crystal  space group  system  method  remark  result  lab value
gaseous AlFI  -  name: fluoroiodoaluminium  binary-encounter-Bethe (BEB) theory on Hartree-Fock orbitals with an ωB97M-V threshold  not checked against measurements  total electron impact ionisation cross-section at 10 eV 0.233 Å²; total electron impact ionisation cross-section at 12 eV 1.01 Å²; total electron impact ionisation cross-section at 15 eV 2.56 Å²; total electron impact ionisation cross-section at 20 eV 4.69 Å²; total electron impact ionisation cross-section at 30 eV 7.22 Å²; total electron impact ionisation cross-section at 50 eV 8.74 Å²  -
B2 ruthenium monoaluminide  #221  Rh_Ru  RPBE  not checked against measurements  relaxation volume ΔV_rel -0.2 Å^3; slope of the defect formation energy versus biaxial strain in the (001) plane (tensile positive) 2 meV/%; slope of defect formation energy vs. axial tensile strain, uniaxial stress in the [100] direction 1 meV/%  -
SiI4 adsorbed on amorphous HfO2 with 6.7 OH per nm²  -  coverage 0.84 per nm², intact  HSE06-D3//r²SCAN+rVV10  not checked against measurements; one small patch, and a learned potential made the glass; at best metastable, as a reacted form is lower in r2SCAN+rVV10  adsorbate binding energy E_b (more negative = stronger binding) -2.01 eV  -
a-InGaZnO4 at a low density of 5.53 g/cm³  -  O atom (bonded to 2 In and 2 Zn; 3.44 Å from the defect) at an O vacancy (charge +2; the missing O was bonded to 3 In and 1 Zn; nearest metals In at 2.2 Å, In at 2.4 Å, In at 2.8 Å, In at 3.3 Å and Zn at 3.5 Å)  r²SCAN  not checked against measurements; a learned potential made the glass; includes a lasting rearrangement of the glass; without the cell's charged background, about 0.2 eV higher per unit of positive charge; with the core hole its sign may differ  O 1s binding energy shift in the initial-state approximation, relative to the O mean in the pristine film 0.60 eV; O 1s binding energy shift without final-state effects, relative to the same atom in the absence of the defect 0.23 eV  -
single tin adatom on the clean tantalum-terminated (0001) surface of θ-TaN  -  no reaction with the surface  GGA-PBEsol  the same calculation in r2SCAN+rVV10 missed its lab check; the program warned about an electronic state  binding energy relative to the free atom (positive = bound) 4.77 eV  -
methylated a-SiO2 representing SiOCH, with surface densities of 2.8 nm⁻² for Si-CH3 and 1.4 nm⁻² for OH  -  reaction O-H* + HfCp2Cl2 → O-Hf(C5H5)2Cl* + HCl (HfCp2Cl2 = dichlorobis(cyclopentadienyl)hafnium), simulation cell cross-section 1.45 nm²  ωB97M-V//r²SCAN+rVV10  not checked against measurements; one patch of a glass that a learned potential made; the slab may have a lower form  ΔE_r for forming the adsorbed products from the non-interacting reactants -0.69 eV; reaction energy to the fully separated products, referenced to the separated reactants -0.26 eV; overall energy change from isolated reactants to isolated products (with annealing of the surface) -0.37 eV; desorption energy E_des of the gas-phase product 0.43 eV  -
gas-phase reaction TaBr4 → TaBr3 + Br  -  -  ωB97M(2)//PBE0-D3(BJ)  not checked against measurements; a ground state's spin is unsure  reaction enthalpy at 298 K 372.5 kJ/mol  -
the reaction CH3C(CH2)N* → CH3CN* + CH2* on Ni/Si-terminated NiSi(111)  -  -  RPBE//rev-vdW-DF2  the surface itself rearranges  forward activation barrier from the adsorbed reactant 1.68 eV  -
CH3NC(CH3)(O)NCH3 on the (10-11) surface of ruthenium  -  -  optB88-vdW//rev-vdW-DF2  the same calculation in rev-vdW-DF2 missed its lab check  ΔE_form (ref. CH4(g), NH3(g), H2O(g), H2(g)) 2.41 eV  -
NiSi2 (nickel disilicide)  -  densely packed step exposing a triangular microfacet (step B) on the (111) facet, fluorite structure, unreconstructed, terrace ending in a whole Si-Ni-Si layer, one layer high, from the vicinal (110) surface with terraces 4.4 Å wide, third lowest-energy edge termination in PBEsol at midway chemical potentials, whose least coordinated atom is Si with 3 neighbours, with 1 more Si atom per period than the crystal and its terraces would have, for the Si atom with 7 neighbours within 2.80 Å  GGA-PBEsol  -  z − z_bulk (z along the outward normal of the vicinal surface) 0.12 Å; mean signed deviation of bond lengths from their bulk values 1.9 %  -
gaseous GaMe(NH2)2  -  name: diamido(methyl)gallium  CCSD(T)//ωB97X-D3(BJ)  -  first vertical ionization energy 9.01 eV  -
thermal ALD of CuAl2 on Al-terminated θ-CuAl2(001) from Cu(hfac)(vtms), then Al(CH3)2Cl, then H2  -  doses: 10 Pa for 2 s then 100 Pa for 10 s then 100 Pa for 10 s, with 5 s purges, hfac: hexafluoroacetylacetonate, vtms: vinyltrimethylsilane, SiC5H12  a mean-field microkinetic model on optB88-vdW//rev-vdW-DF2 (worse than guessing on published processes)  this model missed its lab check; the model has no sink for the precursor's carbon, so any that stays limits growth; saturation is unsure, as dense layers rebuild the surface; no growth of CuAl2, with solid Al2O3 favoured; that may be false, as this functional puts deposition too far uphill; the co-reactant alone keeps depositing its own metal  net Al GPC at 400 °C 0.00 atoms/nm²; net Cu GPC at 400 °C 0.00 atoms/nm²  -
amorphous In-Ga-Zn oxide (In:Ga:Zn = 3:1:1)  -  O atom (neighbours Zn at 2.03 Å (which has 4 O), Ga at 2.14 Å (4 O), In at 2.20 Å (4 O), In at 2.26 Å (6 O); 2.7 Å from the defect) at an O vacancy (charge +1; the missing O was bonded to 2 In and 1 Ga; nearest metals Ga at 1.8 Å, In at 2.0 Å, In at 2.9 Å, In at 3.3 Å and Zn at 3.3 Å)  HSE06 on r²SCAN geometries  a learned potential made the glass; this form is never the stable one in HSE06  s-orbital spin population in the atom's PAW sphere 0.020 electrons; n_p↑ − n_p↓ within the atomic PAW sphere 0.106 electrons  -
the reaction Al(CH3)Cl* → Al(CH3)* + Cl* on Al-terminated γ-TiAl(110)  -  -  RPBE//rev-vdW-DF2  -  forward activation barrier from the adsorbed reactant 0.16 eV  -
diamond cubic elemental silicon  -  V_Si–N_Si, charge 0, spin 1/2, about Cs symmetry, nucleus: Si with 4 Si at 2.36 Å, 3.8 Å from the atom with the most spin  PBEsol on HSE06 geometries  -  Voronoi spin population of the atom 0.036 electrons  -
third activated complex of the reaction in which an aqueous OH⁻ ion breaks the germanium–silicon bond of the SiGe model compound GeH(SiH3)(OH)-SiH3  -  3 further explicit waters, etchant at 1 mol/L, associative path; at this point: H transfer  ωB97M-V/SMD//B3LYP-D4  -  IAO partial charge of the central Ge 0.98 e; IAO partial charge of the leaving silicon atom 0.00 e  -
gas-phase reaction HfCp2Cl2 + H2O → HfCpCl2(OH) + CpH  -  -  transition-state theory on r²SCAN-D4//PBE0-D3(BJ)  not checked against measurements; the barrier from the reactants' complex may be much higher  log10 of the effective first-order rate constant in s⁻¹ for 100 Pa of coreactant at 200 °C -4.2; log10 of the effective first-order rate constant in s⁻¹ for 100 Pa of coreactant at 300 °C -3.0; log10 of the effective first-order rate constant in s⁻¹ for 100 Pa of coreactant at 400 °C -2.1  -
Al (aluminium)  #225  (331) facet, vicinal to (111), no surface reconstruction  LDA on rescaled PBEsol geometries  not checked against measurements  surface energy 1.13 J m⁻²  Al (Fm-3m): mean surface energy 1.14 J/m² (in ultra high vacuum or helium)
the aqueous cleavage of the Si-C bond of Si(OH)3-CH2CH2SiH3 (a cluster model of SiC or SiCO) by OH⁻  -  3 further explicit waters, etchant at 1 mol/L, associative path  LC-ωPBE-D3(BJ)/SMD//B3LYP-D4  this method missed its lab check  free energy of activation ΔG_act (25 °C, max. rise from reactants or any prior minimum) 160.0 kJ/mol; decadic logarithm of the Eyring–Polanyi rate per bond in s⁻¹ at 25 °C with etchant at 1 mol dm⁻³ -15.2  -
Mo (molybdenum)  #229  free-standing [100] NW (diameter 0.44 nm), 3 atoms/cell  PBEsol on rescaled r²SCAN geometries  this method missed its lab check on elements' work functions; partly reconstructed from the ideal cut  work function 3.77 eV  -
wurtzite AlN with Li on 4.17% of the cation sites and Ti on 8.33% of the cation sites  -  stress-free, one quasi-random Al42Ti4Li2N48 cell, single domain  HSE06  not checked against measurements  33 component of the piezoelectric stress tensor e 1.65 C m⁻²; 31 component of the piezoelectric stress tensor e -0.56 C m⁻²; 15 component of the piezoelectric stress tensor e -0.26 C m⁻²; effective piezoelectric stress coefficient e31,f of a clamped film -1.15 C m⁻²  -
interstitial N2 in amorphous In-Ga-O (In:Ga = 3:1)  -  adjacent to a void, where the charge 0 state is an N2 molecule with no metal bound to either N, Fermi energy at the conduction band edge, relative to gaseous N2  r²SCAN  a learned potential made the glass; not checked against measurements; without dispersion; one site in one model  formation energy at charge 0 1.53 eV  -
solid Mo(C9H15N2Si)2O2 (C9H15N2Si has SMILES Cc1cccc([N-][Si](C)(C)C)n1)  -  molecular solid, P21/c, 4 f.u. per primitive cell  rev-vdW-DF2  -  average Mo–O bond length 1.722 Å; average Mo–N bond length 2.211 Å; minimum intermolecular O–H distance 2.27 Å; minimum intermolecular C–H distance 2.73 Å; closest intermolecular H···H contact 2.22 Å; minimum intermolecular Mo–C distance 4.18 Å  -
bare TiN(100) versus amorphous HfO2 with 6.7 OH per nm²  -  initial uptake of ZrCl4 with no inhibitor, p_precursor = 10 Pa  transition-state theory on optB88-vdW//r²SCAN+rVV10 (no better than guessing on published processes)  r2SCAN+rVV10 missed its lab check on sticking probabilities; first steps on ideal surfaces, not a film's selectivity; one patch of a glass that a learned potential made; this approach missed its lab check on selectivity; uptake on HfO2 may be too high; uptake on TiN(100) may be too high  decimal log of the ratio of uptake rates on TiN(100) and on HfO2 at 150 °C 0.0; decimal log of the ratio of uptake rates on TiN(100) and on HfO2 at 250 °C 0.0; decimal log of the ratio of uptake rates on TiN(100) and on HfO2 at 350 °C 0.0  -